Computed values

## Ag2Ga2SeS3 [C2], Hg on Ga's site
r²SCAN, against HSE06's band edges results
donor depth below Ec: 1.81 eV
acceptor level position above Ev: 0.22 eV
trap depth of the deepest defect level, relative to the nearest band edge: 0.22 eV
defect-related photoluminescence (PL) peak energy: 1.74 eV
classical capture barrier height in the configuration coordinate diagram: 7.06 eV

## Ca3AlAs3 (calcium aluminum arsenide) [Pnma], H at an interstitial site (H(i))
r²SCAN+rVV10, against HSE06's band edges results
trap depth of the deepest defect level, relative to the nearest band edge: 0.57 eV
donor depth below Ec: 0.57 eV
acceptor level position above Ev: 0.76 eV
formation energy of interstitial H⁺ with the Fermi level at the valence band maximum: 0.62 eV

## La-Pd-Al compound La3Pd3Al [Cmcm], (001) slab
r2SCAN meta-GGA results
surface energy: 0.99 J m-2

## Zr10Sn3Sb3 (zirconium tin antimonide) [P-62m]
r²SCAN+rVV10 results
compression modulus: 112 GPa

## Zr5CSb3 [P63/mcm], (10-10) slab
RPA, on RPBE's structures results
RPA adsorption energy of CO: -1.59 eV

## Sc4SbTe3 [I4/mmm]
r2SCAN meta-GGA results
net magnetic moment μ: 0.00 Bohr magnetons per atom

## LaOsGe3 (lanthanum osmium germanide) [I4mm], (102) slab
DFT (PBEsol) results
surface energy: 1.44 J m-2

## double perovskite TaInBa2O6
HSE06 hybrid DFT results
calculated bandgap: 5.91 eV

## Y-Rh-Ga compound YRh4Ga3 [P4/mmm]
r2SCAN meta-GGA results
shear elastic modulus: 71 GPa
Young's modulus: 188 GPa

## Ga4GeAs2Te [I-42m], (102) slab
r²SCAN+rVV10 results
ionization potential (IP): 5.01 eV

## Bi3SbSe6 [P21/m], (10-2) slab
r²SCAN+rVV10 results
surface energy: 0.24 J m-2

## MgHf15Si16 [Cm]
r2SCAN meta-GGA results
shear elastic modulus: 93 GPa
Young's modulus: 232 GPa

## SrAl12 [I4/mmm], (111) surface
r2SCAN meta-GGA results
surface energy: 0.89 J m-2

## VO (vanadium oxide) [Pmmn], (010) slab, on: cation
r²SCAN+U results
Ead of CO on a metal(loid) cation: -1.25 eV
Ead of H2O on a metal(loid) cation: -0.71 eV
E_ads(CO) − E_ads(H2O) on a metal or metalloid ion: -0.54 eV

## In2TeS2 [I41md], neutral S vacancy
r²SCAN+rVV10 results
change in total cell magnetization due to one vacancy: 0.00 μB

## KCu9Si4 (potassium copper silicide) [I4/mcm], (001) slab
r2SCAN meta-GGA results
r2SCAN E_ads(H2O, molecular): -0.51 eV